DFT results

orthorhombic GaNiYb [Pnma], (001)-oriented surface, 3.7 Å film by PBEsol -> density of states within about 0.2 eV of the Fermi level 2.363 states/eV per atom
rhombohedral HgO3Si [R-3c] by PBEsol -> onset of strong absorption (10 per μm) 3.225 eV, reflectance at 589 nm 17.86 %, refractive index at 589 nm 2.464, extinction coefficient at 589 nm 0.011, refractive index at 193 nm 2.451, extinction coefficient at 193 nm 0.889
hexagonal S4Ta3 [P63/m] by r2SCAN -> volume 19.2 Å³ per atom
MgCu2GeSe4 [I-42m], (100) surface, 14.3 Å film by r2SCAN+D3(BJ) -> electron affinity 5.18 eV
Cr3Ga4 [C2/m], V substituting for Cr (next to 5 Cr and 7 Ga), 1 in 18 by r2SCAN -> lattice constant a 9.995 Å, lattice constant b 7.818 Å, lattice constant c 7.757 Å, mean distance from the doped site to its 12 nearest neighbours 2.647 Å, change in volume per atom 0.412 %
monoclinic AgMo7 [C2/m], Zn_Ag, 1 in 4 by r2SCAN -> density of states within about 0.4 eV of the Fermi level 0.658 states/eV per atom
RhSiTi, (100) film, about 12 Å thick, with Nb for the outermost Ti by PBEsol -> mean distance to the nearest neighbour 2.424 Å, height between the outermost atoms 11.77 Å, distance from a replaced site to the nearest atom of the rest of the film 2.472 Å
orthorhombic Au2BaS4Sn [I222], Cl_S, 1 in 16 by r2SCAN+D3(BJ) (remark: doubtful: it includes the strain energy of another functional's geometry) -> substitution energy 0.35 eV
NiAs-type SeTi, (11-20)-oriented surface, 10.1 Å film by WC -> density of states within about 0.2 eV of the Fermi level 0.839 states/eV per atom
monoclinic Al4InN8Sc3 [Cm], neutral V_Sc (site 1 of 3), 32-atom cell, from the pure elements by PET-OMat-S (machine-learned potential) -> formation energy 8.07 eV
Ag5InSr, (100) film, about 7 Å thick, with Au for the outermost Ag by r2SCAN -> work function 4.25 eV
trigonal IKO6Ti [P312] by SevenNet-l3i5 (machine-learned potential) -> volume 15.7 Å³ per atom
Ga2AlPAs2 [Imm2] by r2SCAN -> lattice constant a 3.962 Å, lattice constant b 3.964 Å, lattice constant c 16.76 Å, density 4.380 g/cm³, mean distance to the nearest neighbour 2.415 Å, shortest distance between two atoms 2.385 Å
hexagonal NTi2Zn [P63/mmc], S_N, 1 in 8 by r2SCAN -> lattice constant a 3.041 Å, lattice constant c 13.38 Å, mean distance from the doped site to its 6 nearest neighbours 2.251 Å, change in volume per atom 3.057 %
FePdPt3 [Cm] by r2SCAN -> magnetic moment 0.95 μB per atom
tetragonal BaPRuZn [P4/nmm], (100)-oriented surface, 5.9 Å film by HSE06 -> computed band gap 0.00 eV
rhombohedral ordered Cd0.25Zn0.75Te [R3m], neutral Cu_i, 32-atom cell, from the pure elements by HSE06 (remark: doubtful: it includes the strain energy of another functional's geometry) -> formation energy 2.19 eV
trigonal Ag2Al7 [P-31m], (11-20)-oriented surface, 10.2 Å film by LDA -> density of states within about 0.2 eV of the Fermi level 0.338 states/eV per atom
triclinic NbReS4 [P-1] by r2SCAN (remark: doubtful: it includes the strain energy of another functional's geometry) -> formation energy -0.92 eV per atom
monoclinic CLa6O5 [C2/m], neutral O_i, 36-atom cell by HSE06 -> density of states within about 0.4 eV of the Fermi level 0.258 states/eV per atom
monoclinic AgNi3Sn3 [Cm], (010)-oriented surface, 6.1 Å film by HSE06 -> computed band gap 0.00 eV
monoclinic CaO6Ta2 [C2/m], neutral V_Ta, 36-atom cell, from the pure elements by AM05 (remark: doubtful: it includes the strain energy of another functional's geometry) -> formation energy 13.46 eV
Al2As3B, (010) film, about 11 Å thick (on the ordered crystal's own axes) by HSE06 -> electron affinity 3.84 eV
tetragonal Cu5Ga2Mg [P4/mmm], neutral Cu_Ga (8-fold site), 32-atom cell by r2SCAN+D3(BJ) -> density of states within about 0.4 eV of the Fermi level 0.265 states/eV per atom